Calculated properties

Crystal, Space group, System, Functional, Remark, Result
gaseous MoF4, -, name: molybdenum tetrafluoride, CCSD(T)//ωB97X-D3(BJ), not checked against measurements, adiabatic ionization energy 9.53 eV; VEA 0.40 eV; AEA 2.54 eV; negative-ion vertical detachment energy 3.84 eV
gas-phase dissociative electron attachment e⁻ + Cu(hfac)(vtms) → Cu(vtms)⁻ (as loosely held pieces) + hfac, -, "hfac: hexafluoroacetylacetonato, vtms: vinyltrimethylsilane", r2SCAN-D4//ωB97X-D3(BJ), not checked against measurements, thermochemical reaction threshold ΔE(0 K) 4.54 eV
gas-phase reaction AsMe2Et → AsMe2 + Et, -, -, ωB97M-V//PBE0-D3(BJ), -, bond dissociation enthalpy at 298 K 258.2 kJ mol⁻¹; reaction Gibbs free energy at 298 K and 1 bar 203 kJ mol⁻¹; reaction Gibbs free energy at 500 K and 1 bar 165 kJ mol⁻¹; reaction Gibbs free energy at 700 K and 1 bar 128 kJ mol⁻¹
rhombohedral YOF, #166, "Sn_Y center, Δμ_i = 0 for all elements, relative to the elemental phases", HSE06, a hybrid suits this metal reservoir poorly; not checked against measurements, midgap formation energy 6.93 eV; q minimizing the formation energy E_f(q) at E_F = E_g/2 above the VBM 1 e; defect formation energy at the valence band maximum (q = +1) 3.61 eV; defect formation energy at the valence band maximum (q = -1) 10.96 eV
clean Ir(111) surface after uptake of 3.9 S atoms/nm², -, "removal of one surface atom as Ir(g), simulation cell with a 0.76 nm² cross-section parallel to the surface", rev-vdW-DF2//r2SCAN+rVV10, not checked against measurements; an upper bound, "removal energy at the easiest site found, with any ligands taken from the surface 9.40 eV"
"Hf0.5Zr0.5O2:Er (Pca2₁, 6.25% cation-site substitution, 1.56% of O sites vacant for charge balance)", -, "(001) film, ε_xx = ε_yy = 0%, single SQS cell (Hf15Zr15Er2O63)", LDA, not checked against measurements, "average low-frequency dielectric constant at constant strain 22.7; clamped out-of-plane dielectric constant of the film (static) 24.0; mean electronic dielectric constant 5.25; static relative permittivity ε_r along the long axis a at constant strain 19.8; b-axis static k value at fixed strain 24.3; ε_cc(0) at fixed strain, c being the polar axis 24.0"
gaseous ScCl2(OiPr), -, -, PBE0-D3(BJ), -, interatomic distance between the central scandium atom and the chlorine atom of the ligand 2.305 Å; interatomic distance between the central scandium atom and the oxygen atom of the ligand 1.815 Å; q_IAO of the central Sc 1.35 e; QTAIM atomic charge q(Sc) at the central atom 2.04 e
"gallium zinc oxide (amorphous, 1 Ga per 2 Zn)", -, "O atom (neighbours Ga at 1.93 Å (which has 4 O), Zn at 1.98 Å (4 O), Zn at 2.12 Å (5 O), Ga at 2.18 Å (5 O); H at 2.29 Å; 2.29 Å from the defect) at interstitial H (charge 0; as H on metal; nearest metals Zn at 1.7 Å, Ga at 1.9 Å, Ga at 2.7 Å, Zn at 2.9 Å and Ga at 2.9 Å)", r2SCAN, a learned potential made the glass; the structure isn't a minimum in HSE06; this form is never the stable one in HSE06, ¹⁷O isotropic hfcc -47.0 MHz; principal ¹⁷O HFCC (smallest in magnitude) -13.0 MHz; ¹⁷O HFC tensor principal value of intermediate magnitude -13.0 MHz; ¹⁷O hyperfine principal value (largest in magnitude) -115 MHz
aqueous reaction of HF with SiF3-OB(OH)2 (a model cluster for borosilicate glass) that breaks the Si–O bond, -, "microsolvated by 3 extra waters, 1 mol/L etchant, associative route", DLPNO-CCSD(T)/CBS//B3LYP-D4 plus ωB97M-V/SMD solvation, "this method missed its lab check; in ωB97M-V/SMD it lies below a neighboring minimum, so is no barrier from that side", ΔG‡ for H transfer via TS3 measured from the separated reactants at 25 °C 11.6 kJ mol⁻¹
yttrium nickel silicide YNi4Si, #65, with b the longer of the a and b axes, r2SCAN, not checked against measurements, Si s-orbital share of the PDOS at E_F 1 %; Si p-orbital share of the PDOS at E_F 10 %
gas-phase dissociative ionization e⁻ + ZnEt(iPr) → ZnEt⁺ + iPr + 2 e⁻, -, -, B2GP-PLYP-D3(BJ)//ωB97X-D3(BJ), not checked against measurements, thermochemical reaction threshold ΔE(0 K) 9.47 eV
2H-MoTe2, -, Al_Mo center, HSE06, not converged with the cell's size; not checked against measurements, (0/+1) charge transition level above the VBM 0.16 eV; donor ionization energy (0/+1) 1.05 eV